Calculated properties

formula & space group & case & method & λep & electronic mean free path ℓ at 300 K [nm] & experiment \\
\hline
cubic PdIn & P213 & - & PBEsol & 0.277 & 12.58 & - \\
orthorhombic Ni2AgIn3 & Cmmm & - & r²SCAN & 0.374 & 11.49 & - \\
face-centered cubic gold & - & - & r²SCAN & 0.210 & 30.76 & electron–phonon coupling constant = 0.13 (femtosecond pump-probe reflectivity) \\
orthorhombic Ti2Hf2CN3 & Imm2 & on the lattice of Ti2Nb2CN3 & PBEsol & 0.487 & 6.532 & - \\